Simulation summary

| Formula | Space group | System | Theory | Remark | Calculated largest spacing between adjacent energy levels near the Fermi level [eV] | Calculated HOMO-LUMO gap [eV] |
|---|---|---|---|---|---|---|
| CuGeO3 | - | neutral missing copper atom in a sheet, calculated in a cell of 30 atoms | DFT (r2SCAN) | not the ground state | 1.025 | 0.000 |
| Mg2CdZnO4 | P-4m2 | - | M06-SX | - | 3.187 | 3.187 |